Simulation summary

formula  symmetry  method  remark  ratio of bulk modulus to shear modulus  longitudinal wave velocity [km/s]  shear wave velocity [km/s]  Debye velocity [km/s]  θ_Debye [K]  κ_min [W m⁻¹ K⁻¹]
BaH2TeO2F4  Pmn21  r²SCAN  -  2.36  3.63  1.89  2.11  263  0.72
Pt2Sc2O7  Fd-3m, no. 227  r²SCAN  -  1.95  6.81  3.76  4.19  563  1.6
VMo8  I4/mmm, no. 139  r²SCAN  metallic, and in good metals electrons carry most of the heat  2.18  6.59  3.51  3.93  470  1.2
BaPt3P2  C2/m, no. 12  r²SCAN  -  3.62  3.81  1.71  1.93  211  0.54
CuMnNbS4  Imma, no. 74  r²SCAN  metallic, and in good metals electrons carry most of the heat  2.53  5.31  2.70  3.03  341  0.85
CaIn2Si2O8  P21/c, no. 14  r²SCAN  -  2.42  5.60  2.89  3.23  395  1.1
C14H14S2  P21, no. 4  r2SCAN+rVV10  -  2.77  3.34  1.65  1.85  255  0.79
HfAg4  I4/m  r²SCAN  metallic, and in good metals electrons carry most of the heat  3.04  3.91  1.87  2.10  240  0.63